Q: What does DFT-r2SCAN give for an O atom (bonded to 1 In, 1 Ga and 1 Zn; 3.17 Å from the defect) at an O vacancy holding one H (charge +1; as H on metal; the missing O was bonded to 1 In, 1 Ga and 1 Zn; nearest metals Zn at 1.8 Å, In at 2.0 Å, Ga at 2.8 Å, Zn at 3.0 Å and Zn at 3.3 Å) in amorphous InGaZnO4 with a low mass density of 5.24 g cm⁻³ (remark: not checked against measurements; a learned potential made the glass; the structure isn't a minimum in HSE06; without the cell's charged background, about 0.2 eV higher per unit of positive charge; with the core hole its sign may differ)?
A: The O 1s BE shift (initial state only) vs. mean O BE of the defect-free film is -0.28 eV and the initial-state chemical shift of the O 1s XPS binding energy from the same atom's defect-free value is 0.14 eV.

Q: What does DFT-r2SCAN give for an O atom (bonded to 2 Ga and 1 Zn; 2.82 Å from the defect) at an O vacancy holding one H (charge -1; as H on metal; the missing O was bonded to 1 Ga and 3 Zn; nearest metals Ga at 1.7 Å, Zn at 2.0 Å, Zn at 2.7 Å, Zn at 3.1 Å and Zn at 3.2 Å) in a-InGaZnO (In:Ga:Zn = 1:3:6) (remark: not checked against measurements; a learned potential made the glass; it may ionize in a larger cell; metals trap two of the electrons, and in HSE06 such forms are almost never as stable as charge +1; without the cell's charged background, about 0.2 eV higher per unit of positive charge; with the core hole its sign may differ)?
A: The O 1s BE shift (initial state only) vs. mean O BE of the defect-free film is 0.41 eV and the initial-state chemical shift of the O 1s XPS binding energy from the same atom's defect-free value is 0.12 eV.